Calculated properties

[vdW-DF-C09] Ta-Nb-Co-Ru compound Ta4Nb4CoRu (Cmmm): net magnetic moment μ = 0.0 μB per atom
[r²SCAN] Ag3H2F (I4/mmm): density = 7.266 g cm⁻³, average distance from each atom to its closest neighbor = 1.848 Å, cell parameter a = 3.670 Å, c-axis length = 11.69 Å, average Ag-site bond length (6 nearest neighbors) = 2.399 Å
[PBEsol+D3] indium gallium phosphide (InGa2P3) (I-4m2), +1.2% biaxial strain in the (001) plane: strain-induced change in total energy = 2.177 meV/atom, average in-plane stress (tensile positive) = 1.345 GPa
[r²SCAN] niobium ruthenium silicide (NbRuSi) (P-6m2), +3% biaxial strain in the (10-10) plane: computed E_gap = 0.0 eV; vs experimental value: unstrained NbRuSi (TiFeSi type, oI36, Ima2): band gap = 0 eV (a metal, no gap)
[HSE06] lanthanum hafnium zirconium oxide (La2HfZrO7) (Cm): computed minimum direct band gap = 5.790 eV
[PET-MAD-S 1.6 (machine-learned potential)] AgHg2BSe3S (Pmn21): frequency of the highest optical mode at Γ in the computed cell = 599.1 1/cm, E_mix (ref. AgHg2BS4 and AgHg2BSe4, both Pmn21) = -4.628 meV/atom
[HSE06] dolomite-type BaB2SnO6: computed E_gap = 5.7 eV
[LDA] Ir2ZnAl (I4/mmm): density of electronic states g(E) within roughly 0.4 eV on either side of the Fermi level = 0.328 states/eV per atom